{"formula": "elementary step CCH2CH2CH(O)CHC* + O* → CCH2CHCH(O)CHC* + OH* on Ru(0001)", "xc": "optB88-vdW//rev-vdW-DF2", "remark": "not checked against measurements", "surface reaction energy ΔE, each adsorbate in its own cell [eV]": 1.17}
{"formula": "InGaZnO4 (amorphous, quench rate = 270 K/ps)", "case": "O atom (neighbours Zn at 1.92 Å (which has 4 O), Ga at 1.99 Å (5 O), In at 2.05 Å (4 O), Zn at 2.14 Å (5 O); 1.76 Å from the defect) at an O vacancy (charge +2; the missing O was bonded to 2 In and 2 Zn; nearest metals Zn at 1.6 Å, Zn at 1.9 Å, In at 2.5 Å, In at 2.6 Å and Ga at 3.0 Å), convolved with a 1 eV broadening function, energies calibrated on the observed peak of ZnO", "xc": "LAK with a full core hole on r2SCAN geometries", "remark": "not checked against measurements; a learned potential made the glass; includes a lasting rearrangement of the glass", "O K-edge σ_abs at peak 1 of 4 [Mb]": 0.96, "peak absorption cross section at the oxygen K edge (2nd peak out of 4) [Mb]": 0.74, "σ_peak (O K-edge XAS, peak 3 of 4) [Mb]": 0.61, "maximum cross-section of the 4th of 4 peaks in the O K-edge absorption spectrum [Mb]": 0.37}